Calculated properties

compound & symmetry & method & average DOS within approximately ±0.4 eV of the Fermi level [states/eV per atom] \\
\hline
Sr2Au3Sn4Ge & C222 & HSE06 & 0.295 \\